Calculated properties

r2SCAN+rVV10 with HSE06 band edges gives a trigonal SiO2 (01-11)/tetragonal AlInAs2 (100) [zincblende (110)] heterostructure a band offset VBM(SiO2) − VBM(AlInAs2) of -3.55 eV and a band offset CBM(SiO2) − CBM(AlInAs2) of 2.91 eV.
HSE06 + SOC predicts that an InxAl1−xP (x = 0.5)/In0.25Ga0.75As0.6875P0.3125 heterostructure, strained to GaAs (001) has a band offset CBM(In0.25Ga0.75As0.6875P0.3125) − CBM(In0.5Al0.5P) of -0.200 eV, a band offset VBM(In0.5Al0.5P) − VBM(In0.25Ga0.75As0.6875P0.3125) of -0.692 eV, a calculated band gap Eg of In0.5Al0.5P of 2.20 eV and a calculated band gap Eg of In0.25Ga0.75As0.6875P0.3125 of 1.31 eV.
DFT-r2SCAN gives the (102) surface of AlLa3Ge in Pmc21 a surface energy per unit area of 0.90 J m-2.
r2SCAN+rVV10 predicts that the trigonal CaMg2As2 (10-11)/cubic GaAs (110) interface has a work per unit area to separate the interface into two free surfaces of 0.443 J m-2, a shortest interfacial contact distance of 2.61 Å and an interfacial dipole energy of -1.14 eV.
r2SCAN with HSE06 band edges gives the Ta–InAlAs2 (110) interface (remark: this method failed a lab check: a barrier's change between two contacts on one III–V crystal; this method failed a lab check: a barrier's change between two nitrides or other such compounds on Si or Ge) a Schottky barrier height for electrons of 0.661 eV and a Schottky barrier height for holes of 0.699 eV.
r2SCAN+rVV10 with HSE06 band edges gives monolayer PtTeSe stacked on monolayer ZrSSe (remark: this method failed a lab check: barrier for holes) a band offset VBM(ZrSSe) − VBM(PtTeSe) of -0.619 eV.
r2SCAN+rVV10 gives the cubic K3OI (110)/cubic BaSnO3 (110) interface a work per unit area to separate the interface into two free surfaces of 0.593 J m-2, a shortest interfacial contact distance of 2.62 Å and an interfacial dipole energy of -3.09 eV.
DFT-r2SCAN predicts that an Ag/amorphous Al2O3 gate stack (remark: a learned potential made the glass) has a work function of the separated electrode of 4.04 eV and an ideal work of separation with unrelaxed surfaces of 0.517 J m-2.
r2SCAN+rVV10 predicts that In5Ag2Ba in Immm (partner: MgO(001), face: (1 0 3)) has a r2SCAN+rVV10 work of adhesion to MgO(001) of 0.55 J m-2, an adhesion-to-cohesion ratio for contact with MgO(001) at the r²SCAN-rVV10 level of 0.42 and a r2SCAN+rVV10 interface energy with MgO(001) of 1.37 J m-2.
r2SCAN+rVV10 predicts that the rhombohedral BiAlO3 (11-20)/tetragonal CuGaSe2 (110) interface has a work per unit area to separate the interface into two free surfaces of 1.06 J m-2, a shortest interfacial contact distance of 1.88 Å and an interfacial dipole energy of -0.673 eV.
r2SCAN+rVV10 with HSE06 band edges predicts that Cmcm TaB(010) on F-43m NbRuSb(110) (remark: this method failed a lab check: a barrier's change between two metals on one substrate) has a Schottky barrier height for electrons of 0.432 eV and a Schottky barrier height for holes of 0.561 eV.
r2SCAN+rVV10 predicts that P63/mmc Be(10-11) on P4mm PbTiO3(100) (remark: this method failed a lab check: work of separation) has a work per unit area to separate the interface into two free surfaces of 1.45 J m-2.
r2SCAN+rVV10 with HSE06 band edges predicts that monolayer MoSTe stacked on monolayer HfSeS (remark: unreliable, as it has next to no gap; this method failed a lab check: barrier for holes) has a band offset VBM(HfSeS) − VBM(MoSTe) of -1.24 eV.
r2SCAN+rVV10 predicts that monolayer MoSSe (Se side down) on Zr(0001) (remark: the sheet didn't stay whole) has a work of separation without relaxation of 2.26 J m-2, an interface distance d of 2.04 Å, a work function Φ of the contact of 4.37 eV and a shift of the vacuum level caused by the 2D overlayer of 0.626 eV.
r2SCAN+rVV10 predicts that the cubic ScPt3 (110)/W (111) (Im-3m) interface, coincidence cell 4 has a work per unit area to separate the interface into two free surfaces of 5.61 J m-2, a shortest interfacial contact distance of 2.56 Å and a contact potential Vc of 0.635 eV.
r2SCAN+rVV10 with HSE06 band edges gives a tetragonal Na2HgO2 (001)/tetragonal SnO2 (100) heterostructure a band offset VBM(Na2HgO2) − VBM(SnO2) of 2.49 eV and a band offset CBM(Na2HgO2) − CBM(SnO2) of 2.43 eV.